We ran r2SCAN on silica (SiO2) (#92) (low cristobalite, [001] uniaxial tensile loading, transverse and shear stresses relaxed) (remark: past the first instability in r2SCAN) and found that its Si-O bond length (most elongated bond of this type) under a tensile strain of 45% is 1.710 Å, its Si-O bond length (most elongated bond of this type) under a tensile strain of 47.5% is 1.723 Å, its Si-O bond length (most elongated bond of this type) under a tensile strain of 50% is 1.736 Å and its Si-O bond length (most elongated bond of this type) under a tensile strain of 51.2% is 1.757 Å.